Compound & System & Method & Perpendicular kinetic energy E$_⊥$ of OH at 6.93 fs [eV] & Perpendicular kinetic energy E$_⊥$ of OH at 15.15 fs [eV] & Perpendicular kinetic energy E$_⊥$ of OH at 24.15 fs [eV] & Perpendicular kinetic energy E$_⊥$ of OH at 37.65 fs [eV] & Perpendicular kinetic energy E$_⊥$ of OH at 54.15 fs [eV] \\
\hline
hydroxylated anatase TiO2(001), with 4.7 terminal OH per nm² & recoil ejection of OH from the surface, kick along the outward normal to the group OH as a whole, which has 1 O-Ti bond to the surface and whose O lies 0.75 Å below the highest atom, 1.28 nm² cell at 0 K, one trajectory after a recoil of 5.724 eV & r2SCAN molecular dynamics & 4.51 & 2.82 & 1.75 & 0.97 & 0.56 \\